Calculated properties

An interstitial chlorine atom in orthorhombic Co7Ni3 [Amm2, no. 38] was studied in DFT-r2SCAN, where its V(host + one Cl atom) − V(host) equals 19.9 Å^3 and its change in the cell's net magnetic moment due to a single chlorine interstitial equals -0.27 μ_B.
An interstitial chlorine atom in cubic HfNb3C4 [Pm-3m, no. 221] was studied in DFT-r2SCAN (remark: with one C atom pushed out of its site), where its V(host + one Cl atom) − V(host) equals 25.4 Å^3.
An interstitial chlorine atom in tetragonal Ag2BeSnTe4 [I-42m, no. 121] was studied in r²SCAN+rVV10, where its V(host + one Cl atom) − V(host) equals 26.6 Å^3 and its change in the cell's net magnetic moment due to a single chlorine interstitial equals 0.00 μ_B.
An interstitial chlorine atom in hexagonal Zr2GaC [P6_3/mmc, no. 194] was studied in DFT-r2SCAN (remark: with one Ga atom pushed out of its site), where its V(host + one Cl atom) − V(host) equals 3.3 Å^3.
An interstitial chlorine atom in triclinic Ni7PtSi8 [P-1, no. 2] was studied in DFT-r2SCAN, where its V(host + one Cl atom) − V(host) equals 24.2 Å^3 and its change in the cell's net magnetic moment due to a single chlorine interstitial equals 0.00 μ_B.